Simulation summary

Fe₃CoAl₄ [I4/mmm], (101) face by r2SCAN => surface energy 2.0 J/m²
ZnSiBiSb [R3m], (112̄3) face by PBEsol (remark: perhaps lowered by a distortion) => surface energy 0.3 J/m²
Lu₂In [P6₃/mmc], (112̄0) face by r²SCAN+rVV10 => surface energy 1.2 J/m²
Pr2MgSb4 [P-4m2], (111) surface by r²SCAN+rVV10 => surface energy 0.8 J/m²
YPd2Cu2Ag [Imm2], (110) surface by r2SCAN => surface energy 1.5 J/m²
Fe₁₁Si₅ [Pm3̄m], (321) face by r2SCAN => surface energy 2.1 J/m²
Sc2Au2Tl [P4/mbm], (110) surface by r²SCAN+rVV10 => surface energy 1.5 J/m²
CaAgSb [Pnma], (100) surface by r2SCAN => surface energy 0.7 J/m²
NdZnI [P3̄m1], (0001) face by r²SCAN+rVV10 => surface energy 0.1 J/m²
LiNiVO₄ [Imma], (001) face by r2SCAN => surface energy 0.9 J/m²
Nb₄AlC₃ MAX phase, (101̄2) face by PBEsol => surface energy 2.5 J/m²
Y₄As₃ [R3̄m], (011̄5) face by r2SCAN => surface energy 0.8 J/m²
TlGaTe2 [I4/mcm], (100) surface by r2SCAN => surface energy 0.2 J/m²
Ag₈Mg₁₆Ga₇SbTe₃₂ [I4̄2m], (100) face by r2SCAN => surface energy 0.8 J/m²
ordered ZnTe₀.₅S₀.₅ [Pna2₁], (320) face by r²SCAN+rVV10 => surface energy 0.5 J/m²
Lu2Co2Al [Immm], (001) surface by r2SCAN => surface energy 1.4 J/m²